compound, system, theory, remark, E_des [eV]
4H-SiC(0001) with H on all other sites, "reaction CH3* → CH3(g) (desorption of a radical) at a surface Si atom, H on an adjacent Si, 0.98 nm² surface cell", RPBE//r²SCAN+rVV10, not checked against measurements, 3.28